{"compound": "molybdenum monophosphide", "space_group": "P-6m2", "system": "isolated 0.8 nm thick (0001) slab, 5-atomic-layer slab, Mo termination on both surfaces, ordered O overlayer adsorbed on the upper one at a coverage of 5.5 atoms/nm², 300 K, current ∥ [11-20]", "method": "PBEsol + non-self-consistent spin-orbit coupling on rescaled r2SCAN geometries", "remark": "not checked against measurements; for the clean film: functionals differ widely on its moments", "ratio to the clean film's ballistic conductance (along the same crystal direction)": 0.600}
{"compound": "nickel monosilicide", "space_group": "Pnma", "system": "isolated 0.84 nm thick (001) slab, conduction along [100] at 300 K, slab of 12 atomic layers cleaved to leave Si 0.59 Å above the underlying Ni plane on each face, ordered array of 5.9 N adatoms per nm² on the upper face", "method": "RPBE on rescaled r2SCAN geometries", "remark": "not checked against measurements; for the clean film: a slightly lower magnetic state may exist", "ratio to the clean film's ballistic conductance (along the same crystal direction)": 0.807}
{"compound": "iridium", "space_group": "Fm-3m", "system": "isolated 0.68 nm thick (110) slab, slab of 5 atomic layers, ordered O adlayer (9.5 atoms/nm²) on the top surface, 300 K, transport along [1-10]", "method": "PBEsol on rescaled r2SCAN geometries", "remark": "not checked against measurements; for the clean film: functionals differ widely on its moments", "ratio to the clean film's ballistic conductance (along the same crystal direction)": 0.686}
{"compound": "moly disilicide", "space_group": "I4/mmm", "system": "isolated 0.78 nm thick (001) slab, conduction along [110] at 300 K, slab of 6 atomic layers cleaved to leave Si 1.29 Å above the underlying Mo plane on each face, ordered array of 9.7 Cl adatoms per nm² on the upper face", "method": "RPBE on rescaled r2SCAN geometries", "remark": "not checked against measurements; the adsorbed atoms are so close that they probably repel and overlap; for the clean film: very sensitive to the Fermi level", "ratio to the clean film's ballistic conductance (along the same crystal direction)": 1.72}